Calculated properties

compound & space group & method & result \\
\hline
BaCu4O5 & Pmma & r²SCAN & magnetic moment 0.0 μB per atom \\
(001) Cu2K2Te4Ti surface & P4_2/mcm & r²SCAN & ionization energy 2.4 eV \\